Calculated properties

formula & system & method & remark & isotropic hyperfine coupling constant of ¹⁷⁷Hf [MHz] & ¹⁷⁷Hf dipolar HFC A$_{dip}$ (A∥ = A$_{iso}$ + 2A_dip) [MHz] \\
\hline
baddeleyite-type hafnium dioxide & complex of titanium substituting for hafnium and calcium substituting for hafnium (Ti$_\text{Hf}$–Ca$_\text{Hf}$), charge -1, spin 1/2, about C1 symmetry, nucleus: Hf with 7 O at 1.98 to 2.30 Å, 2.18 Å from the atom with the most spin & DFT-HSE06 & this charge is never the stable one; the isotropic part lacks core polarization & -20.7 & 0.71 \\